harmonic transition-state theory on optB88-vdW//rev-vdW-DF2 predicts that the reaction Si(CH3)(CHCH2)* → SiCH3* + CH2CH* on Al/Cu-terminated η2-CuAl(001) (axes b < c < a) (remark: the same calculation in rev-vdW-DF2 missed its lab check on barriers) has a log10 k_fwd (s⁻¹) at 200 °C of 1.4, a log10 k_fwd (s⁻¹) at 300 °C of 3.7, a log10 k_fwd (s⁻¹) at 400 °C of 5.2 and a log10 of the reverse rate constant in s⁻¹ at 300 °C, per site at unit coverages of 4.3.
harmonic transition-state theory on RPBE//rev-vdW-DF2 gives the reaction MoO2(acac)2* → MoO2(CH3C(O)CHC(CH2)O)(acac)* + H* on Mo(321) precovered with 5.4 Al per nm² (1.67 nm² cell, acac: acetylacetonate) (remark: may be too fast, as any rise to the separated fragments isn't counted) a log10 k_fwd (s⁻¹) at 200 °C of 11.8, a log10 k_fwd (s⁻¹) at 300 °C of 12.1, a log10 k_fwd (s⁻¹) at 400 °C of 12.2 and a log10 of the probability of reaction per surface impingement from the gas at 300 °C of 0.0.
harmonic transition-state theory on rev-vdW-DF2 gives the reaction cyclo[CH(O)CHCHCHCHCH]* → C6H6* + O* on Ir(100) (remark: this method missed its lab check on barriers) a log10 k_fwd (s⁻¹) at 200 °C of 10.5, a log10 k_fwd (s⁻¹) at 300 °C of 10.9, a log10 k_fwd (s⁻¹) at 400 °C of 11.3 and a log10 of the reverse rate constant in s⁻¹ at 300 °C, per site at unit coverages of 0.3.
harmonic transition-state theory on r²SCAN+rVV10//rev-vdW-DF2 predicts that SiCl₂CH₃* → SiClCH₃* + Cl* on the Ni/Si-terminated NiSi(010) surface (lattice parameters b < a < c) (remark: the same calculation in rev-vdW-DF2 missed its lab check on barriers) has a log10 k_fwd (s⁻¹) at 200 °C of 8.7, a log10 k_fwd (s⁻¹) at 300 °C of 9.4, a log10 k_fwd (s⁻¹) at 400 °C of 9.9 and a log10 of the reverse rate constant in s⁻¹ at 300 °C, per site at unit coverages of 2.7.
harmonic transition-state theory on rev-vdW-DF2 gives the reaction MoF₅* + H* → MoF₄* + HF* on Mo/Si-terminated tetragonal MoSi₂(110) (remark: this method missed its lab check on barriers) a common logarithm of the rate constant of the forward reaction in s⁻¹ per site, at 200 °C and unit coverages of -2.9, a common logarithm of the rate constant of the forward reaction in s⁻¹ per site, at 300 °C and unit coverages of -0.2, a common logarithm of the rate constant of the forward reaction in s⁻¹ per site, at 400 °C and unit coverages of 1.7 and a log10 of the reverse rate constant in s⁻¹ at 300 °C, per site at unit coverages of 2.2.
harmonic transition-state theory on r²SCAN+rVV10//rev-vdW-DF2 predicts that the conversion of Al(N(CH₃)₂)F(ad) to AlF(ad) + N(CH₃)₂(ad) on the mixed Al/Ru termination of RuAl(110) (remark: the same calculation in rev-vdW-DF2 missed its lab check on barriers; the slab's lower magnetic state isn't used) has a log10 k_fwd (s⁻¹) at 200 °C of 8.1, a log10 k_fwd (s⁻¹) at 300 °C of 8.8, a log10 k_fwd (s⁻¹) at 400 °C of 9.3 and a log10 of the reverse rate constant in s⁻¹ at 300 °C, per site at unit coverages of 10.8.
harmonic transition-state theory on rev-vdW-DF2 predicts that the reaction HCOOH* → CHOH* + O* on Ru(0001) precovered with 1.3 chd per nm² (1.59 nm² cell, chd: 1,3-cyclohexadiene) (remark: this method missed its lab check on clean surfaces' barriers; the search may have missed a lower arrangement of the layer) has a log10 k_fwd (s⁻¹) at 200 °C of 5.5, a log10 k_fwd (s⁻¹) at 300 °C of 6.7 and a log10 k_fwd (s⁻¹) at 400 °C of 7.5.
harmonic transition-state theory on r²SCAN+rVV10//rev-vdW-DF2 gives *MoOBr → *MoBr + *O on Mo₅Si₃(110) (Si-terminated) (remark: the same calculation in rev-vdW-DF2 missed its lab check on barriers; the saddle has no imaginary mode on a rigid slab) a log10 k_fwd (s⁻¹) at 200 °C of 8.9, a log10 k_fwd (s⁻¹) at 300 °C of 9.6, a log10 k_fwd (s⁻¹) at 400 °C of 10.1 and a log10 of the reverse rate constant in s⁻¹ at 300 °C, per site at unit coverages of 8.1.
harmonic transition-state theory on rev-vdW-DF2 gives the reaction AlH2(N(CH3)3)* → AlH(N(CH3)3)* + H* on Al-terminated Ni2Al3(10-11) (remark: this method missed its lab check on barriers) a log10 k_fwd (s⁻¹) at 200 °C of 9.9, a log10 k_fwd (s⁻¹) at 300 °C of 10.5, a log10 k_fwd (s⁻¹) at 400 °C of 11.0 and a log10 of the reverse rate constant in s⁻¹ at 300 °C, per site at unit coverages of 8.8.
harmonic transition-state theory on rev-vdW-DF2 gives the reaction Ni(iPr-amd)2* → Ni(CH3CH(CH2)NC(CH3)NCH(CH3)CH3)(iPr-amd)* + H* on Al/Ni-terminated NiAl(110) precovered with 0.6 iPr-amd per nm² (1.64 nm² cell, iPr-amd: N,N'-diisopropylacetamidinate) (remark: this method missed its lab check on clean surfaces' barriers; the layer rearranges into a higher form than its reference, and a lower one may exist; may be too fast, as any rise to the separated fragments isn't counted) a log10 k_fwd (s⁻¹) at 200 °C of 4.3, a log10 k_fwd (s⁻¹) at 300 °C of 5.9 and a log10 k_fwd (s⁻¹) at 400 °C of 7.0.
harmonic transition-state theory on optB88-vdW//rev-vdW-DF2 gives the reaction CHCHCCH(O)CH2CH2CCH* + O* → CHCHCCH(O)CH2CH2CC* + OH* on Rh(100) (remark: the same calculation in rev-vdW-DF2 missed its lab check on barriers) a common logarithm of the rate constant of the forward reaction in s⁻¹ per site, at 200 °C and unit coverages of 0.4, a common logarithm of the rate constant of the forward reaction in s⁻¹ per site, at 300 °C and unit coverages of 2.6, a common logarithm of the rate constant of the forward reaction in s⁻¹ per site, at 400 °C and unit coverages of 4.1 and a log10 of the reverse rate constant in s⁻¹ at 300 °C, per site at unit coverages of 2.4.
harmonic transition-state theory on r²SCAN+rVV10//rev-vdW-DF2 gives CF₂C(O)CHC(CF₃)O(ads) → CF₃C(O)CHC(CF)O(ads) + F(ads) on Al/Cu-terminated θ-CuAl₂(101) (remark: the same calculation in rev-vdW-DF2 missed its lab check on barriers; the saddle has no imaginary mode on a rigid slab) a log10 k_fwd (s⁻¹) at 200 °C of 9.8, a log10 k_fwd (s⁻¹) at 300 °C of 10.1, a log10 k_fwd (s⁻¹) at 400 °C of 10.3 and a log10 of the reverse rate constant in s⁻¹ at 300 °C, per site at unit coverages of -11.1.
harmonic transition-state theory on RPBE//rev-vdW-DF2 predicts that the reaction Ru(PF3)2* → Ru(PF3)* + PF3* on Ru/Si-terminated CsCl-type RuSi(110) precovered with 6.2 P per nm² (surface cell area 0.97 nm²) (remark: the surface itself rearranges; the layer rearranges into a higher form than its reference, and a lower one may exist) has a log10 k_fwd (s⁻¹) at 200 °C of 4.1, a log10 k_fwd (s⁻¹) at 300 °C of 5.8, a log10 k_fwd (s⁻¹) at 400 °C of 7.0 and a log10 of the reverse rate constant in s⁻¹ at 300 °C, per site at unit coverages of 9.7.
harmonic transition-state theory on RPBE//rev-vdW-DF2 predicts that the dissociation of adsorbed Rh(CH₂CHCH₂)(CO)₂ into adsorbed Rh(CH₂CHCH)(CO)₂ and H on Al/Rh-terminated RhAl(110) with 15.8 preadsorbed Al atoms per nm² (surface cell area 1.01 nm²) (remark: the surface itself rearranges; may be too fast, as any rise to the separated fragments isn't counted) has a log10 k_fwd (s⁻¹) at 200 °C of -6.3, a log10 k_fwd (s⁻¹) at 300 °C of -2.9, a log10 k_fwd (s⁻¹) at 400 °C of -0.5 and a log10 of the probability of reaction per surface impingement from the gas at 300 °C of -17.8.
harmonic transition-state theory on RPBE//rev-vdW-DF2 gives the reaction Ti(N(CH3)2)3(Cp)* → Ti(cyclo[CCHCHCHCH])(N(CH3)2)3* + H* on Si-terminated C54-TiSi2(111) precovered with 4.4 I per nm² (surface cell area 1.82 nm²) (remark: the layer rearranges into a higher form than its reference, and a lower one may exist; may be too fast, as any rise to the separated fragments isn't counted; the reactant is unbound in this method, so this means little) a log10 k_fwd (s⁻¹) at 200 °C of -19.2, a log10 k_fwd (s⁻¹) at 300 °C of -14.1 and a log10 k_fwd (s⁻¹) at 400 °C of -10.4.
harmonic transition-state theory on r²SCAN+rVV10//rev-vdW-DF2 gives dissociation of adsorbed cyclo[C(CH₃)(SiCl)CHCHCHCH] into adsorbed cyclo[C(CH₃)(Si)CHCHCHCH] and adsorbed Cl on the Si-terminated ZrSi₂(021) slab (axis convention c < a < b) (remark: the same calculation in rev-vdW-DF2 missed its lab check on barriers) a log10 k_fwd (s⁻¹) at 200 °C of 9.0, a log10 k_fwd (s⁻¹) at 300 °C of 9.9, a log10 k_fwd (s⁻¹) at 400 °C of 10.5 and a log10 of the reverse rate constant in s⁻¹ at 300 °C, per site at unit coverages of 0.4.
harmonic transition-state theory on rev-vdW-DF2 gives the reaction SiH2Cl2* → SiH2Cl* + Cl* on Ni-terminated δ-Ni2Si(100) (axes b < a < c) precovered with 2.9 CH2CHCH2 per nm² (1.05 nm² cell) (remark: this method missed its lab check on clean surfaces' barriers; the layer rearranges into a higher form than its reference, and a lower one may exist) a log10 k_fwd (s⁻¹) at 200 °C of 2.2, a log10 k_fwd (s⁻¹) at 300 °C of 4.1, a log10 k_fwd (s⁻¹) at 400 °C of 5.4, a log10 of the reverse rate constant in s⁻¹ at 300 °C, per site at unit coverages of 2.6 and a log10(s_r) at 300 °C, with s_r the reactive sticking coefficient without blocking by the layer of -1.8.
harmonic transition-state theory on optB88-vdW//rev-vdW-DF2 gives loss of SiH₃ from adsorbed Si₃H₈, giving SiH₃SiH₂* and SiH₃*, on Si-terminated NbSi₂(10-12) already carrying 3.9 N(CH₃)₂ per nm² (surface cell area 1.53 nm²) (remark: the same calculation in rev-vdW-DF2 missed its lab check on clean surfaces' barriers; an adsorbed state may be short-lived; it may split as it lands; the surface itself rearranges; the layer rearranges into a higher form than its reference, and a lower one may exist; only an estimate, as no saddle converged) a log10 k_fwd (s⁻¹) at 200 °C of -3.3, a log10 k_fwd (s⁻¹) at 300 °C of -1.3 and a log10 k_fwd (s⁻¹) at 400 °C of 0.2.
harmonic transition-state theory on r²SCAN+rVV10//rev-vdW-DF2 gives the reaction Co(CH3N(CH2)CH2CH2N(CH3)CH3)* → Co* + CH3N(CH2)CH2CH2N(CH3)CH3* on Al/Co-terminated CoAl(110) precovered with 2.2 I per nm² (surface cell area 0.91 nm²) (remark: the same calculation in rev-vdW-DF2 missed its lab check on clean surfaces' barriers; the energy of spin polarization is rev-vdW-DF2's; the barrier may be too high, as the path starts above the reactants' lowest state; only an estimate, as no saddle converged; the slab's lower magnetic state isn't used) a log10 k_fwd (s⁻¹) at 200 °C of -6.0, a log10 k_fwd (s⁻¹) at 300 °C of -2.7, a log10 k_fwd (s⁻¹) at 400 °C of -0.4 and a log10 of the reverse rate constant in s⁻¹ at 300 °C, per site at unit coverages of 2.5.
harmonic transition-state theory on r²SCAN+rVV10//rev-vdW-DF2 gives the reaction HfCp2(NH)Cl2* → Hf(HCl)Cp2NCl* on Hf/N-terminated HfN(100) (remark: the same calculation in rev-vdW-DF2 missed its lab check on barriers; the path's real top is probably higher; probably too high; only an estimate, as no saddle converged) a log10 k_fwd (s⁻¹) at 200 °C of -19.6, a log10 k_fwd (s⁻¹) at 300 °C of -13.6, a log10 k_fwd (s⁻¹) at 400 °C of -9.4 and a decadic logarithm of the backward rate coefficient in s⁻¹ at 300 °C of 9.1.
harmonic transition-state theory on rev-vdW-DF2 gives CCHCHCHC(ads) → CCHCHCC(ads) + H(ads) on Al-terminated D023-ZrAl₃(110) (remark: this method missed its lab check on barriers) a log10 k_fwd (s⁻¹) at 200 °C of 3.7, a log10 k_fwd (s⁻¹) at 300 °C of 5.4, a log10 k_fwd (s⁻¹) at 400 °C of 6.5 and a log10 of the reverse rate constant in s⁻¹ at 300 °C, per site at unit coverages of 5.7.